First-principles data

formula & system & functional & remark & (+2/+1) charge transition level above the VBM of amorphous ZrO2 [eV] & (+2/+1) charge transition level below the CBM of amorphous ZrO2 [eV] & (+2/+1) charge transition level above the VBM of amorphous Al2O3 [eV] & (+2/+1) charge transition level below the CBM of amorphous Al2O3 [eV] \\
\hline
an O vacancy near the interface of amorphous ZrO2 on amorphous Al2O3 & 4.1 Å into the amorphous ZrO2 from interface 2, at a site bonded to 3 Zr & hybrid DFT (HSE06) & one site in one model; a metastable level; the glass itself may hold the carrier; not converged with the cell's size; a lower structure may be missing; this method missed its lab check & 4.33 & 0.73 & 3.95 & 1.48 \\